1. initially bare Si(100), with buckled dimers (p(2×2)), after adsorbing 6.8 I per nm², removal of one surface atom as SiI4(g), 1.18 nm² cell: RPBE//r2SCAN+rVV10 (remark: not checked against measurements; an upper bound) lowest-energy removal cost among the sites examined, any ligands taken off the surface 3.13 eV
2. non-crystalline ZnSnO₃, reaction Sn-O + H2 → Sn-H + H-O of one molecule with one Sn-O bond, at one 1.96 Å bond selected for low product energy, attacked Sn coordinated by 5 O, leaving O by 1 Sn and 2 Zn, its other bonds at 110° and 112° to the breaking bond: r2SCAN+rVV10 (remark: not checked against measurements; a learned potential made the glass; the search is unsure in glasses with a metal) insertion energy of the intact molecule from the gas phase to a site beside the bond in the empty glass 0.60 eV
3. indium gallium oxide (amorphous, 1 In per 5 Ga), O atom (bonded to 3 Ga at 1.88 to 1.96 Å), pristine structure from quench run 4: LAK on r2SCAN geometries (remark: such values missed their lab check; a learned potential made the glass) C_Q(¹⁷O) 6.42 MHz
4. gaseous V(iPr)Cl3, name: trichloro(isopropyl)vanadium: G0W0@ωB97X-D3(BJ)//ωB97X-D3(BJ) (remark: not checked against measurements) electron binding energy of occupied level 7, numbered downward from the highest with degenerate levels taken together 12.3 eV, electron binding energy of occupied level 8, numbered downward from the highest with degenerate levels taken together 12.5 eV, electron binding energy of occupied level 9, numbered downward from the highest with degenerate levels taken together 12.8 eV, electron binding energy of occupied level 10, numbered downward from the highest with degenerate levels taken together 13.0 eV, electron binding energy of occupied level 11, numbered downward from the highest with degenerate levels taken together 13.0 eV, electron binding energy of occupied level 12, numbered downward from the highest with degenerate levels taken together 13.1 eV